Compound & Space group & System & Functional & Remark & Result \\
\hline
stannite Cu$_{2}$HgSiTe$_{4}$ & I$\bar{4}$2m & - & r2SCAN's bands fitted to HSE06's (with spin-orbit coupling) & - & band gap used in the calculation (HSE06 with spin-orbit coupling) 0.65 eV \\
ZnPt2O5 & Cc & - & HSE06 & - & E$_{f}$ -0.70 eV per atom \\
Rb$_{3}$ReO$_{5}$ & P$\bar{1}$ & - & r2SCAN0 & without LO-TO splitting & highest phonon wavenumber at q = 0 (without LO–TO splitting) 928 cm⁻¹ \\
GaAlO$_{3}$ & Pna2$_{1}$ & - & r²SCAN & - & E$_{f}$ -2.69 eV per atom \\
Sr$_{8}$Bi$_{6}$PaSbO$_{24}$ & P$\bar{1}$ & wavelength: 580, thickness: 600, diameter: 10, bias: 0.5, gap: HSE06, bands: semilocal & a photodiode's simulation (drift-diffusion, with HSE06's gap and AMSET on r2SCAN's bands) & - & PD bandwidth 10.40 GHz; photodiode quantum efficiency (QE) at 580 nm 100 %; bandwidth × quantum efficiency 10.39 GHz; photocurrent density at saturation 2578.1 A/cm² \\
ReGa$_{2}$Sn & P4$_{2}$/mnm & - & r2SCAN+rVV10 & - & crystallographic density D$_{x}$ 9.39 g cm⁻³; cohesive energy E$_{c}$ 4.36 eV per atom \\
PoSe3 & P2/m & (100) surface & r2SCAN+rVV10 & - & surface energy γ 0.33 J m⁻² \\
AsP$_{4}$ & Cmc2$_{1}$ & - & HSEsol & - & calculated E$_{g}$^dir 2.16 eV; calculated fundamental gap including spin–orbit effects 1.97 eV; crystallographic density D$_{x}$ 2.82 g cm⁻³; decomposition energy ΔE$_{d}$ (compound minus competing phases) 13 meV atom⁻¹ \\
3C-SiC & F-43m & - & the Bethe-Salpeter equation for an X-ray absorption spectrum (on r2SCAN's bands) & - & C K-edge XANES first-peak cross section (BSE) 2.30 Mb \\
Zr$_{2}$Al$_{5}$Si & P$\bar{4}$m2 & (113)-oriented surface & r²SCAN & - & work function 3.81 eV \\
hexagonal boron nitride & - & (0001)-oriented surface & r2SCAN+rVV10 & - & surface energy γ 0.21 J m⁻² \\
Mo$_{8}$O$_{15}$N & P1 & - & r²SCAN & - & elastic modulus (E) 338 GPa \\
InHfTaO$_{6}$ & P4$_{2}$nm & - & r²SCAN & - & shear modulus 95 GPa; elastic modulus (E) 249 GPa \\
hexagonal ThPb$_{3}$K$_{2}$F$_{12}$ & P$\bar{6}$, #174 & - & r²SCAN & - & crystallographic density D$_{x}$ 6.80 g cm⁻³; decomposition energy ΔE$_{d}$ (compound minus competing phases) -4 meV atom⁻¹; cohesive energy E$_{c}$ 4.71 eV per atom \\
Ni2Ge3O8 & C2/m & temperature: 300 & Boltzmann equation in the hybrid HSE06 & - & average phonon broadening relative to mode frequency at 300 K from the BTE with the HSE06 hybrid functional 1.45 %; off-diagonal share of the lattice thermal conductivity at 300 K in an HSE06 BTE calculation 2.32 % \\
PtGeS & Pca2$_{1}$ & - & r2SCAN+D4 & - & crystallographic density D$_{x}$ 9.79 g cm⁻³; decomposition energy ΔE$_{d}$ (compound minus competing phases) -228 meV atom⁻¹ \\
Zr$_{6}$S & F222 & - & r²SCAN & - & E$_{f}$ -0.49 eV per atom \\
pyrite-type ruthenium disulphide & - & (110)-oriented surface & r²SCAN & - & surface energy γ 1.65 J m⁻² \\
HfNb$_{5}$AlSn & Pmm2 & - & r²SCAN & - & volume 18.5 A^3/atom \\
K$_{4}$Pr$_{2}$TeSe$_{2}$S$_{4}$ & P2 & - & r²SCAN & - & shear modulus 18 GPa; elastic modulus (E) 46 GPa \\
silicon dicarbodiimide (Si(CN$_{2}$)$_{2}$) & Pn$\bar{3}$m & - & rev-vdW-DF2 & - & E$_{f}$ -0.15 eV per atom \\
niobium digermanide (NbGe$_{2}$) & Cmcm & (111)-oriented surface & r²SCAN & - & work function 4.51 eV \\
YAgS$_{2}$ & P3m1 & - & r²SCAN & - & magnetic moment per atom 0.00 μB per atom \\
Sm$_{3}$Ni$_{6}$Sb$_{5}$ & Pmmn & - & r2SCAN+rVV10 & - & volume 18.8 A^3/atom \\